DFT results

Task: estimate the r²SCAN+rVV10 result for ReHgO3 (P2_1/m).
Answer: E_form -1.21 eV atom⁻¹

Q: What does G₀W₀@HSE06 with spin-orbit coupling give for LiCdBi (F-43m) (start: HSE06)?
A: The G₀W₀ margin of the topological class is 1.04 eV, the E_inv (G0W0, negative for inverted bands) is -1.04 eV and the persistent inversion energy in the single-shot GW approximation is -1.04 eV.

Task: estimate the r2SCAN result for Ni5CaN4 (R-3m).
Answer: E_form 0.01 eV atom⁻¹

Q: What does r2SCAN give for AlB2-type TiB2 (P6/mmm)?
A: The calculated density is 4.52 g/cm3, the energy above the lowest-energy combination of other phases is -258 meV/atom, the cohesive energy (E_coh) is 6.80 eV atom⁻¹ and the density of states at the Fermi energy is 0.12 per eV per atom.
In the lab, it shows a density of 4.5 g/cm³ (whisker) and a cohesive energy of 445 kcal/mol, or 6.43 eV per atom (derived from the formation enthalpy).

Task: estimate the r²SCAN+U result for Zr2VO5 (Cc).
Answer: E_form -3.31 eV atom⁻¹

Task: estimate the r2SCAN result for Ni4FeMn3 (I4/mmm).
Answer: rigidity modulus 67 GPa and E 176 GPa

Task: estimate the r2SCAN result for CoFe3 (P4/mmm).
Answer: E_form -0.12 eV atom⁻¹

Task: estimate the PBEsol+DMFT at 600 K result for Ba3Sc2GeV2AsO5 (I4mm) (double counting: following, bands: pbesol, kelvin: 600).
Answer: share of the density of states projected onto magnetic ions at the poorer gap edge in dynamical mean-field theory (0 if there is no gap or a wide band sets it) 0.00 %